Calculated properties

r2SCAN meta-GGA run on monoclinic PbCaNa2O4 [P2/c] finished: magnetic moment = 0.00 μB per atom
r2SCAN meta-GGA run on Cs2HgSn [Cmme] finished: magnetic moment = 0.00 μB per atom
r2SCAN+U+rVV10 run on tetragonal Co2YBaO5 [P4/mmm] finished: magnetic moment = 0.00 μB per atom
r2SCAN+rVV10 run on orthorhombic GaSbSe3 [Pnma] finished: magnetic moment = 0.00 μB per atom
DFT (PBE) run on monoclinic MoMgO4 [C2/m] finished: magnetic moment = 0.00 μB per atom
r2SCAN meta-GGA run on NaMnP [Pnma] finished: magnetic moment = 0.00 μB per atom
r2SCAN meta-GGA run on BaSrTi2O6 [P4mm] finished: magnetic moment = 0.00 μB per atom
r2SCAN+D4 run on triclinic ordered MoTe1.5S0.5 [P-1] finished: magnetic moment = 0.00 μB per atom